Simulation summary

- TlBr2I (space group C2/m, no. 12): rVV10 transverse speed of sound in a polycrystal 0.982 km/s, elastic Debye temperature 99.10 K
- ordered Rb2Sn1.5Ge0.5SbBi (space group Cm, no. 8): GGA-PBEsol transverse speed of sound in a polycrystal 1.561 km/s, elastic Debye temperature 154.2 K
- ordered Cs0.5K0.5CdAs0.75P0.25 (space group Cm, no. 8): PET-MAD-S 1.6 (machine-learned potential) transverse speed of sound in a polycrystal 2.077 km/s, elastic Debye temperature 216.1 K
- CdHg3TeSe3 (space group Cm): PET-OMat-S (machine-learned potential) transverse speed of sound in a polycrystal 1.432 km/s, elastic Debye temperature 150.6 K
- NbW3 (space group Immm, no. 71): GGA-PBEsol transverse speed of sound in a polycrystal 2.782 km/s, elastic Debye temperature 366.9 K
- ordered PbSe0.75S0.25 (space group Pm-3m, no. 221): GGA-PBEsol transverse speed of sound in a polycrystal 1.914 km/s, elastic Debye temperature 209.2 K
- Ca3GeF2 (space group Cmcm, no. 63): GGA-PBEsol transverse speed of sound in a polycrystal 2.925 km/s, elastic Debye temperature 350.5 K
- WAlO4 (space group Cmmm, no. 65): GGA-PBEsol transverse speed of sound in a polycrystal 4.329 km/s, elastic Debye temperature 666.4 K